First-principles data

formula  space group  system  functional  remark  result
Ni<sub>4</sub>ZnGa<sub>3</sub>  Im-3m  -  DFT-r2SCAN  -  formation energy per atom -0.4 eV/atom
Sc<sub>4</sub>Hf<sub>3</sub>N<sub>8</sub>  R-3m  -  DFT-r2SCAN  -  density ρ 7.59 g/cm^3; cohesive energy 6.81 eV/atom; D(E<sub>F</sub>) 0.06 per eV per atom
YGe<sub>4</sub>  P-3m1  (0001)-oriented surface  DFT-r2SCAN  -  electron work function 5.5 eV
Zr<sub>4</sub>Pt<sub>4</sub>In<sub>3</sub>Te  P-43m  Vac<sub>In</sub> (q = 0) center  DFT-r2SCAN  -  change in total cell magnetization due to one vacancy 0.00 μ_B
Y<sub>8</sub>Pd<sub>24</sub>B  Pm-3m  -  DFT-r2SCAN  -  magnetic moment per atom 0.0 μ_B/atom
Ba<sub>5</sub>Sn<sub>2</sub>O<sub>9</sub>  C2  (20-1)-oriented surface  DFT-r2SCAN  -  E<sub>surf</sub> 0.6 J/m2
CaAgP  P6<sub>3</sub>/mmc  (10-11)-oriented surface  DFT-r2SCAN  on (10−11), N next to Ca, H to P  final-state energy for NH<sub>3</sub> dissociation onto adjacent sites (r2SCAN) -0.80 eV
MgZr<sub>3</sub>CuP<sub>4</sub>  R3m  -  a learned potential, on a structure that the potential relaxed and DFT didn't  -  volume of the MLFF-optimized structure without DFT optimization 17.70 Å³ per atom; MLIP formation energy (MLIP-relaxed structure, no DFT relaxation) -1.108 eV/atom; machine-learned force field energy above the hull of competing phases (MLFF-optimised geometry, not optimised by DFT) 84 meV atom⁻¹
La<sub>3</sub>Bi<sub>2</sub>Ni<sub>2</sub>O<sub>4</sub>  I4/mmm  (102)-oriented surface  learned potential, on a structure that it relaxed and DFT didn't  -  oxygen adsorption energy predicted by a machine-learning interatomic potential on a structure optimised by the potential rather than by DFT 0.43 eV; E<sub>ads</sub> of CO (MLIP energy and geometry, no DFT relaxation) -1.14 eV; MLIP-predicted ΔE_O* − ΔE_CO* on a structure relaxed with the MLIP only 1.57 eV
Ir<sub>3</sub>B  P6<sub>3</sub>/mmc  -  DFT-r2SCAN  -  density ρ 19.62 g/cm^3; cohesive energy 6.96 eV/atom; D(E<sub>F</sub>) 0.701 per eV per atom
InTaO<sub>3</sub>  Fd-3m  (331)-oriented surface  DFT-r2SCAN  -  E<sub>surf</sub> 0.9 J/m2
LiGdSi<sub>2</sub>N<sub>4</sub>  Pca2<sub>1</sub>  -  DFT-r2SCAN  -  average volume per atom 11 Å³ per atom
Ga5IrSi3O15  P21/m  -  DFT-HSE06  -  calculated E<sub>gap</sub> 3.0 eV
Co<sub>2</sub>GeO<sub>6</sub>  P4<sub>2</sub>/mnm  (110)-oriented surface  RPBE  -  RPBE ΔE<sub>ads</sub>(*Cl) 0.67 eV
ZrCoZn<sub>2</sub>  I4/mmm  -  DFT-r2SCAN  -  maximum magnetic moment on an individual atom 1.72 μ_B; magnetization 0.00 T; unsigned degree of spin polarisation at E<sub>F</sub> 0.00 %; E(lowest non-FM order) − E(FM) -164 meV per magnetic atom
Hf<sub>2</sub>Ti<sub>6</sub>C<sub>3</sub>N<sub>4</sub>  P4<sub>3</sub>32  -  DFT-r2SCAN  -  magnetic moment per atom 0.0 μ_B/atom